PBE run on YGa4AlN6 (No. 8), neutral vacant gallium site (Va_Ga) (site 2 of 2), periodic cell with 36 atoms finished: total magnetic moment per cell = 3 Bohr magnetons, largest on-site spin moment = 0.503 Bohr magnetons